Simulation summary

Task: estimate the r²SCAN+rVV10 result for a film of PbS(111) on La2O2S(0001).
Answer: work of separation 0.378 J/m^2, shortest interfacial contact distance 3.14 angstrom and interfacial dipole shift 0.0416 eV

Q: What does r²SCAN+rVV10 give for Pm-3m TmMg(111) on R-3c InF3(0001) (remark: this method failed a lab check: work of separation)?
A: The work of separation is 3.87 J/m^2.

Task: estimate the DFT-HSE06 result for monoclinic Al2Si3C4O (space group P21).
Answer: computed min. direct gap 3.78 eV

Task: estimate the HSE06 with spin–orbit coupling result for Hg0.4375Zn0.5625Te/Cd0.875Mg0.125Se0.375Te0.625 on CdTe(001).
Answer: CBO (Cd0.875Mg0.125Se0.375Te0.625 relative to Hg0.4375Zn0.5625Te) 0.142 eV, VBO (Hg0.4375Zn0.5625Te relative to Cd0.875Mg0.125Se0.375Te0.625) 0.488 eV, computed energy gap of Hg0.4375Zn0.5625Te 0.604 eV and computed energy gap of Cd0.875Mg0.125Se0.375Te0.625 1.23 eV